First-principles data

| crystal | symmetry | case | theory | remark | result |
|---|---|---|---|---|---|
| L12 Pt3In | Pm-3m | - | HISS | - | density of states within about 0.2 eV of the Fermi energy 0.574 states/eV per atom; mean magnitude of the group velocity on the Fermi surface 5.080 10⁵ m/s |
| CdZn2Se3 | Cc | - | GW (G₀W₀@r2SCAN) | - | theoretical direct gap Eg,dir 2.145 eV |
| SrAuAg (110) | Pnma | 6.0 Å film | r2SCAN+SOC | - | theoretical E_gap 0.00 eV |
| Mn2Zn5 (001) | C2/c | 10.2 Å film | r2SCAN meta-GGA | not the ground state | surface energy γ 1.40 J/m^2 |